{"compound": "orthorhombic Mo₂MnAl₂B₂", "space_group": "#65", "method": "r2SCAN", "formation energy [eV per atom]": -0.42}
{"compound": "triclinic LiSi₃BO₈", "space_group": "#1", "system": "gap: HSE06, wavelength: 589, thickness: 500", "method": "r2SCAN", "calculated Kane energy of the transition across the least direct gap [eV]": 0.04}